First-principles data

Task: estimate the r²SCAN with HSE06's shift result for amorphous SiO2-ZnO (37 mol% ZnO, balance SiO2) (remark: a learned potential made the glass).
Answer: calculated E_g (Tauc) 4.683 eV and index of refraction at 633 nm 1.598

Task: estimate the r²SCAN with HSE06's shift result for amorphous Si0.56Al0.36Ba0.08O1.56N0.12 (remark: a learned potential made the glass).
Answer: calculated E_g (Tauc) 6.019 eV and index of refraction at 633 nm 1.566

Task: estimate the r²SCAN with HSE06's shift result for amorphous HfO2-ZrO2-TiO2-Al2O3 (27.7 mol% ZrO2, 15.4 mol% TiO2 and 2.6 mol% Al2O3, balance HfO2) (remark: a learned potential made the glass).
Answer: calculated E_g (Tauc) 4.507 eV and index of refraction at 633 nm 2.155

Q: What does r²SCAN with HSE06's shift give for amorphous Te71Si14As9S6 (remark: a learned potential made the glass; this method failed a lab check: Tauc gap, between like materials)?
A: The calculated E_g (Tauc) is 0.760 eV.